r2SCAN with HSE06 band edges gives interstitial O in Bi2Si3O9 (P63/m) (in the growth that favours it most) (remark: further charges may be stable) a formation energy with Fermi level at valence band top (charge 0) of 3.45 eV, a formation energy with Fermi level at valence band top (charge -1) of 5.08 eV and a formation energy with Fermi level at valence band top (charge -2) of 7.77 eV. r2SCAN with HSE06 band edges predicts that a Pt vacancy (V(Pt)) in triclinic P2 Pt1 Si3 (No. 1) (1a position (0, 0, 0), optimal growth conditions for forming this defect) has a formation energy with Fermi level at valence band top (charge +2) of 3.45 eV, a formation energy with Fermi level at valence band top (charge +1) of 3.62 eV, a formation energy with Fermi level at valence band top (charge 0) of 3.27 eV, a formation energy with Fermi level at valence band top (charge -1) of 3.84 eV, a formation energy with Fermi level at valence band top (charge -2) of 4.86 eV and a formation energy with Fermi level at valence band top (charge -3) of 6.24 eV.